{"formula": "fully H-passivated 4H-SiC(000-1) surface, with one H bonded to every outermost C atom", "case": "etch step (*Si)3CH + I(g) → (*Si)3C• + HI(g) (I• taking H), lateral cell area of 0.98 nm²", "xc": "HSE06-D3(BJ)//r²SCAN+rVV10 with a CCSD(T) cluster correction", "remark": "not checked against measurements; on the hexagonally stacked one of this polytype's two terraces; without the halogen atom's spin-orbit coupling", "overall reaction energy, separated reactants to separated products [eV]": 1.16}
{"formula": "gas-phase ligand exchange SiH(N(CH3)2)3 + Zn(C2H5)2 → SiH(CH2CH3)(N(CH3)2)2 + Zn(N(CH3)2)(C2H5)", "xc": "ωB97X-D3(BJ)", "ΔS‡(298 K, 1 bar) relative to separated reactants on the singlet surface [J/(mol K)]": -227.7, "ΔZPE‡ (singlet, relative to separated reactants) [kJ mol⁻¹]": 12.0}
{"formula": "O out-diffusion at Al-terminated Al3Ti(110)", "case": "adsorbed oxygen at 10.0 atoms per nm² (7 per cell), only the most loosely bound atom below the surface, moving from its most favorable site between 2.15 and 5 Å deep to the most favorable one at most 2.15 Å deep", "xc": "BEEF-vdW on rescaled rev-vdW-DF2 geometries", "remark": "not checked against measurements; the layer reconstructs the surface, and other reconstructions may be lower; not the effective barrier, as the route passes a lower minimum that would trap the atom", "energy of the saddle point relative to the starting site, without zero-point energy [eV]": 0.13}
{"formula": "wurtzite GaN", "sg": "P63mc", "case": "F interstitial adjacent to the H interstitial, M_tot = 0 μ_B at q = +2, M_tot = 1 μ_B at q = +1", "xc": "HSE06", "remark": "the same atoms are lower as another defect; it has rearranged away from the named sites", "(+1/+2) charge transition level above the VBM [eV]": 1.50, "(+1/+2) charge transition level below the CBM [eV]": 1.72}
{"formula": "zinc-blende ZnS", "sg": "F-43m", "case": "P on Zn's site", "xc": "DD-RSH-CAM", "nearest-neighbour P–S distance, charge state +3 [Å]": 2.06, "off-center distance of the P dopant, charge state +3 [Å]": 0.01, "nearest-neighbour P–S distance, charge state +1 [Å]": 2.20, "off-center distance of the P dopant, charge state +1 [Å]": 0.26, "nearest-neighbour P–S distance, charge state 0 [Å]": 2.25, "off-center distance of the P dopant, charge state 0 [Å]": 0.86}
{"formula": "the aqueous cleavage of the Si-O bond of Si(OH)2-O in the ring Si(OH)2O(SiH2O)3 (a cluster model of SiO2) by HO2⁻ (keeping its O-O bond)", "case": "3 further explicit waters, etchant at 1 mol/L, associative path", "xc": "r²SCAN-D4/SMD//B3LYP-D4", "remark": "this method missed its lab check", "reactant-complex free energy at 25 °C, referenced to the free reactants [kJ mol⁻¹]": -23.2, "activation free energy from the separated reactants to the first transition state (Si–O bond formation) at 25 °C [kJ mol⁻¹]": 19.9, "free energy ΔG of the reaction intermediate referenced to infinitely separated reactants (adduct, 25 °C) [kJ mol⁻¹]": 0.8, "G(TS2) − G(separated reactants) for the Si–O bond-breaking step at 25 °C [kJ mol⁻¹]": 35.6, "ΔG_PC relative to isolated reactants (T = 25 °C) [kJ mol⁻¹]": -12.2}
{"formula": "vacant O site in amorphous In–Hf oxide (In:Hf = 5:1)", "xc": "DD-PBE0", "remark": "a learned potential made the glass; leaves out levels buried in the valence band; some of its traps are shallow in r2SCAN, and may ionise in a larger cell", "σ of the occupied KS defect level over sites, charge 0 [eV]": 0.46}
{"formula": "amorphous In-Zn oxide (In:Zn = 2:1)", "case": "In atom (bonded to 6 O; to 5 O without the defect; 2.96 Å from the defect) at an O vacancy holding two H (charge +2; as one H on metal and a hydroxyl; the missing O was bonded to 2 In and 2 Zn; nearest metals Zn at 2.2 Å, In at 2.2 Å, Zn at 2.3 Å, In at 2.6 Å and In at 2.9 Å)", "xc": "r²SCAN", "remark": "such values missed their lab check, which had only other elements; a learned potential made the glass; includes a lasting rearrangement of the glass", "C_Q (e²qQ/h) of ¹¹⁵In [MHz]": 380, "electric field gradient asymmetry parameter": 0.09}
{"formula": "carbon-depositing step CHCCHCC* → CHCCHC* + C* on the (100) face of iridium", "xc": "harmonic transition-state theory on optB88-vdW//rev-vdW-DF2", "remark": "the same calculation in rev-vdW-DF2 missed its lab check on barriers", "lg(k_fwd/s⁻¹) at 200 °C": 0.1, "lg(k_fwd/s⁻¹) at 300 °C": 2.4, "lg(k_fwd/s⁻¹) at 400 °C": 4.1, "log₁₀(k_−1/s⁻¹), reverse step, per site with θ = 1 for each reacting adsorbate, T = 300 °C": -3.1}
{"formula": "amorphous InGaZnO_x (In/Ga/Zn molar ratio 2/3/1)", "case": "O atom (neighbours Ga at 1.88 Å (which has 4 O), Ga at 1.88 Å (4 O), Ga at 1.89 Å (5 O)), quenched structure 3, no defects", "xc": "r²SCAN", "remark": "not checked against measurements; a learned potential made the glass", "initial-state O 1s binding energy relative to the average for oxygen in the defect-free film [eV]": 0.47}
{"formula": "rhombohedral perovskite AlLaO3", "case": "Bi replacing La", "xc": "r²SCAN", "remark": "this charge state isn't settled", "net atomic charge of Bi from Bader analysis, defect charge state -2 [e]": 0.94}
{"formula": "non-crystalline In-Ga oxide of metal composition In:Ga = 1:1", "case": "In atom (bonded to 6 O; to 5 O without the defect; 3.62 Å from the defect) at an O vacancy (charge +2; the missing O was bonded to 3 In and 1 Ga; nearest metals In at 2.4 Å, In at 2.4 Å, Ga at 2.5 Å, In at 2.6 Å and Ga at 3.1 Å)", "xc": "r²SCAN", "remark": "not checked against measurements; a learned potential made the glass; includes a lasting rearrangement of the glass; without the cell's charged background, about 0.2 eV higher per unit of positive charge; with the core hole its sign may differ", "initial-state In 1s binding energy relative to the average for indium in the defect-free film [eV]": 0.06, "change in the atom's initial-state In 1s binding energy on introducing the defect [eV]": 0.04}